According to DFT-r2SCAN, In2PdRhBa (P4/nmm) has a reflectance at 450 nm of 49 %, a reflectance at 550 nm of 62 %, a reflectance at 633 nm of 63 % and a reflectance at 650 nm of 63 %.